Calculated properties

| crystal | symmetry | system | method | remark | defect formation energy [eV] |
|---|---|---|---|---|---|
| monoclinic GaIn₄P₂As₃ | Cm, monoclinic | neutral hydrogen in an interstitial position, 30 atoms per supercell, pure elements as reference | WC | doubtful: it includes the strain energy of another functional's geometry | 0.98 |
| Au2O3 | Fdd2 | neutral H interstitial, 30-atom cell, Au-rich | PBEsol | - | -0.61 |
| trigonal MoWSe₃Te | P3m1, trigonal | neutral selenium vacancy defect (site 1 of 3), 24 atoms per supercell, pure elements as reference | r2SCAN+rVV10 | - | 3.45 |
| high-temperature tetragonal niobium oxide phosphate | - | neutral niobium vacancy defect, 28 atoms per supercell, pure elements as reference | PBE | - | 17.90 |
| trigonal Al₃Pt₂ | P3̄m1, trigonal | neutral platinum interstitial, 30-atom supercell, Al-rich conditions | PBEsol | - | 2.13 |
| triclinic Al₂GaAsSb₂ | P1, triclinic | neutral aluminum interstitial, 24 atoms per supercell, pure elements as reference | PBE | doubtful | 1.64 |
| cubic hafnium (Hf) | Fm3̄m, cubic | neutral hafnium interstitial, 27 atoms per supercell, pure elements as reference | PET-OMat-S (machine-learned potential) | - | 3.86 |
| WGeSi | I4mm | neutral Ge vacancy, under -1% of biaxial strain in the (001) plane, 27-atom cell, from the pure elements | PBE | - | 1.58 |